[HSE] alpha-Al₂O₃ (space group R3̄c), osmium incorporated on the aluminum sublattice (OsAl), charge +2, spin 3/2, about C3 symmetry, nucleus: O with 4 Al at 1.79 to 1.98 Å, 3.81 Å from the atom with the most spin, mean of 3 alike: isotropic ¹⁷O HFCC = -1.13 MHz, electron–nuclear dipolar coupling constant T for ¹⁷O (A∥ = A_iso + 2T) = -0.45 MHz, ¹⁷O NQCC = 2.27 MHz, asymmetry parameter η = 0.47, spin-up minus spin-down electron count in the atom's Voronoi cell = 0.005 electrons, p contribution to the site's PAW-sphere spin magnetisation = 0.004 electrons
[HSE] monoclinic HfO₂ (space group P2₁/c), bismuth incorporated on the hafnium sublattice (BiHf), charge 0, spin 1/2, about C1 symmetry, nucleus: O with 2 Hf at 2.02 to 2.12 Å and 1 Bi at 2.12 Å, 2.12 Å from the atom with the most spin (remark: this charge is never the stable one): isotropic ¹⁷O HFCC = -42.6 MHz, electron–nuclear dipolar coupling constant T for ¹⁷O (A∥ = A_iso + 2T) = -19.3 MHz, ¹⁷O NQCC = -3.46 MHz, asymmetry parameter η = 0.42, spin-up minus spin-down electron count in the atom's Voronoi cell = 0.110 electrons, local s-channel spin population (PAW-sphere projection) = 0.006 electrons